Task: estimate the GGA-PBEsol result for rhombohedral CdGa4P4Se (R3m) ([0001] axis strained uniaxially by -0.5%) (remark: without LO-TO splitting).
Answer: highest optical phonon frequency at Γ 369 cm⁻¹

Q: What does GGA-PBEsol give for rhombohedral ordered In0.6Ga0.4As (R3m)?
A: The cell volume per atom is 26.0 A^3/atom.